First-principles data

According to r2SCAN+U shifted to the HSE06 gap, C4CaFe3O12 in R3 has a n(E ⊥ c) at 589 nm of 1.85 and a n (E ∥ c, λ = 589 nm) of 1.63.

According to DFT (r2SCAN), the Pd-Cu-Bi compound Pd12CuBi3 in P4/mmm has an electron occupation of the 6p subshell per bismuth atom of 2.9 and an occupied Bi 6p band center relative to the Fermi level of -4.59 eV.

At the DFT (r2SCAN) level, Sc2NiCu in P4/mmm shows a reflectance dip wavelength of 390 nm and a dip reflectance of 33 %.

At the DFT (r2SCAN) level, the 119Sn Mössbauer resonance in La-Rh-Sn compound La2Rh4Sn3 in Cmce shows a site-averaged isomer shift δIS (CaSnO3 or SnO2 reference) of 1.64 mm/s.

At the r2SCAN+rVV10 shifted to the HSE06 gap level, the cadmium telluride CdTe in P6422 shows a calculated offset of the absorption onset above the band gap of 0.36 eV, a photon energy at which the direct absorption coefficient reaches 10 μm⁻¹ of 2.76 eV, an α_direct at λ = 589 nm of 5.1 per μm and a photovoltaic efficiency limit of a 0.5 μm film from direct optical transitions of 21.7 %.

According to DFT (r2SCAN), the molybdenum nickel nitride Mo3Ni2N in P4132 has an EFG tensor eigenvalue Vzz for Mo of 8.62 ×10²¹ V/m², a Mo quadrupolar asymmetry parameter ηQ of 0.86, a magnitude of CQ(Mo) of 4.59 MHz, a highest-frequency Mo NQR line of 1.24 MHz, an EFG tensor eigenvalue Vzz for Ni of 0.37 ×10²¹ V/m² and a Ni quadrupolar asymmetry parameter ηQ of 0.00.

According to DFT (r2SCAN), Ba2Ge5N8 in Pmn21 has a conduction-band effective mass along c of 0.26 m_e, an electron effective mass along the a axis of 0.27 m_e and an effective electron mass in the b direction of 0.39 m_e.

At the r2SCAN+rVV10 level, the magnesium beryllium telluride MgBe2Te3 in Cc shows a C44 of 26.1 GPa, a C55 of 23.0 GPa, a C66 of 29.3 GPa, a C15 of 8.7 GPa, a C25 of -6.8 GPa and a C35 of -0.4 GPa.